First-principles data

amorphous InGaZnO4 with a low mass density of 4.75 g cm⁻³, Ga atom (bonded to 4 O at 1.80 to 1.94 Å), defect-free quenched configuration #2 by r²SCAN with semicore states (remark: such values missed their lab check; a learned potential made the glass) → ⁷¹Ga NMR quadrupolar coupling parameter C_Q -20.9 MHz
amorphous SiO2 with a surface OH density of 4.1 nm⁻², C atom (in C2H8NSi; bonded to 3 H and N; one of 2 alike) of the adsorbed product of the step O-SiH(NMe2)2* → O-SiH2(NMe2)* + MeN=CH2 (earlier: SiH(NMe2)3 binds at O-H and loses NMe2 as HNMe2), areal coverage of 0.69 per square nanometer by r²SCAN+rVV10 (remark: one small patch, and a learned potential made the glass; the surface is metastable, as it has a lower form; the product may have lower forms) → minimum C–H bond length 1.09 Å, C-H bond length (max) 1.10 Å, C–N bond length 1.47 Å, height above the topmost non-hydrogen atom of the adsorbate-free surface -0.6 Å
Si(111), with one H on each top Si atom, etch step (*Si)3SiH + H2O(g) → (*Si)3Si(OH) + H2(g) (H2O replacing H), 1.15 nm² cell by rev-vdW-DF2//r²SCAN+rVV10 (remark: not checked against measurements) → adsorption energy of the unreacted molecule (negative = exothermic) -0.10 eV, ΔE (separated reactants → separated products) -0.59 eV, reaction energy from the separated reactants to the adsorbed products, before desorption -0.63 eV, desorption energy of the volatile product 0.05 eV
β-Ga2O3 (space group C2/m), vacancy of O, on the O site with 4 Ga neighbours at a mean 2.01 Å, net spin 0 μB at charge +2 and 1 μB at charge +1, in a metastable form at charge +1 by r²SCAN (remark: one charge is never the lowest (negative U); from an extrapolated curve; such values missed their lab check) → relaxation energy in charge state +1, from the equilibrium geometry of charge state +2 0.69 eV, Huang–Rhys factor in charge state +1, starting from the geometry of charge state +2 25
amorphous InZnO_x (In/Zn = 1/1), O atom (bonded to 3 In and 1 Zn; 3.91 Å from the defect) at interstitial H (charge -1; as a hydroxyl; nearest metals In at 2.6 Å, In at 2.7 Å, In at 2.7 Å, Zn at 2.9 Å and Zn at 3.1 Å) by r²SCAN (remark: not checked against measurements; a learned potential made the glass; metals trap two of the electrons, and in HSE06 such forms are almost never as stable as charge +1; includes a lasting rearrangement of the glass; without the cell's charged background, about 0.2 eV higher per unit of positive charge; with the core hole its sign may differ) → ΔE_B(O 1s, initial state) with respect to the pristine-film O average -0.05 eV, initial-state ΔBE(O 1s) vs. the same atom without the defect -0.15 eV
Ru(0001) with a 0.25 ML p(2×2) O overlayer in hcp hollow sites, reaction MoO2Cl2 → MoO2Cl* + Cl* (dissociative adsorption), 1.01 nm² supercell by r²SCAN+rVV10 (remark: not checked against measurements; the path was followed in a higher electronic state) → precursor-state adsorption energy before reaction (negative = bound) -2.50 eV
beta-Si3N4 (space group P63/m), Pd migration by the interstitial mechanism, path: the lowest for long-range travel along one line, charge 0 by HSE06 (remark: not checked against measurements) → lowest principal value of the migration dipole tensor, P_saddle − ⟨P_ground⟩ with the ground state averaged over its orientations (positive when it dilates the lattice) -1.2 eV, middle eigenvalue of ΔP = P_saddle − ⟨P_ground state⟩, with ⟨ ⟩ the average over orientations (positive for lattice expansion) 0.8 eV, largest principal value of the saddle-point elastic dipole tensor relative to the orientationally averaged ground-state dipole tensor (positive for lattice expansion) 0.8 eV
amorphous HfO2 with 6.7 OH per nm², reaction [C2H5O]* + Hf(NMe2)4 → NMe2* + [C2H5O]Hf(NMe2)3 (Hf(NMe2)4 = tetrakis(dimethylamido)hafnium) at a full inhibitor layer of ethanol (bound by EtOH + OH* → C2H5O* + H2O; 5.9 per nm²), 1.19 nm² cell, gas at 10 Pa by transition-state theory on optB88-vdW//r²SCAN+rVV10 (remark: not checked against measurements; from a constrained structure, not a true saddle; one patch of a glass that a learned potential made; with estimated vibrations) → Arrhenius activation energy of the reaction from the adsorbed state at 250 °C 2.67 eV, log10[k(250 °C)/s⁻¹] for the adsorbed precursor state reacting -18.2, log10 of the reverse rate constant in s⁻¹ at 250 °C -6.4, log10 of the probability of reaction per gas-surface collision at 250 °C -27.9